Calculated properties

| crystal | case | method | remark | energy of the unreacted molecule adjacent to the bond vs. the isolated molecule and guest-free glass [eV] |
|---|---|---|---|---|
| amorphous In2O3 network | reaction In-O + H2O → In-OH + H-O of one molecule with one In-O bond, one bond selected for low ETS, r = 2.02 Å, CN(attacked In) = 6 O, CN(leaving O) = 3 In, θ(In–O–In) = 98° and 138° relative to the bond | r²SCAN on r²SCAN+rVV10 geometries | not checked against measurements; a learned potential made the glass; other bonds change too; the search is unsure in glasses with a metal | -0.14 |